First-principles data

| Formula | Space group | Case | Method | Near-Fermi-level density of states (DOS, window half-width ≈ 0.2 eV) [states/eV per atom] |
|---|---|---|---|---|
| Zr2Ge | I4/mcm | (101) surface, 10.4 Å film | MS-B86bl | 0.757 |
| (110)-oriented NbRuCu surface | I4mm, No. 107 | 6.8 Å thick | r2SCAN meta-GGA | 0.768 |
| (11-20)-oriented LaAuSi surface | P-6m2, No. 187 | 10.8 Å thick | DFT (PBEsol) | 0.673 |
| NbMoS2Se2 | C2/m, No. 12 | two-dimensional crystal, 2 ML | DFT-LDA | 0.571 |